Simulation summary

r2SCAN meta-GGA predicts that Ba₄O₁₀PtTi₂ (space group Cmce, orthorhombic) has an elastic constant (C11) of 192 GPa, an elastic constant (C12) of 72.2 GPa, an elastic constant (C13) of 60.3 GPa, an elastic constant (C22) of 171 GPa, an elastic constant (C23) of 73.6 GPa and an elastic constant (C33) of 149 GPa. r2SCAN meta-GGA gives Cu₂MnS₂Se₂Sn (space group C2, monoclinic) an elastic constant (C11) of 96.2 GPa, an elastic constant (C12) of 56.4 GPa, an elastic constant (C13) of 44.9 GPa, an elastic constant (C22) of 84.3 GPa, an elastic constant (C23) of 58.1 GPa and an elastic constant (C33) of 95.7 GPa.